CdSbSe2I (space group C2/m), (100) surface, 13.5 Å film | rVV10+SOC (remark: doubtful: it includes the strain energy of another functional's geometry) | surface energy 0.35 J/m2